Simulation summary

[PBEsol on HSE06 geometries] monoclinic Ga₂O₃, lithium–hafnium defect pair (LiGa–HfGa), charge 0, spin 1/2, on the Ga site with 6 O at a mean 2.00 Å and the Ga site with 6 O at a mean 2.00 Å, about C1 symmetry, nucleus: Ga with 4 O at 1.80 to 1.88 Å, 3.3 Å from the atom with the most spin: ⁶⁹Ga quadrupole coupling constant = 19.1 MHz, Voronoi atomic spin population ρ = -0.002 electrons
[DD-PBE0 on HSE06 geometries] wurtzite GaN, tin–manganese defect pair (SnGa–MnGa), charge 0, spin 5/2, about C1 symmetry, nucleus: Ga with 4 N at 1.90 to 1.96 Å, 3.14 Å from the atom with the most spin: ⁶⁹Ga quadrupole coupling constant = -11.7 MHz, Voronoi atomic spin population ρ = 0.011 electrons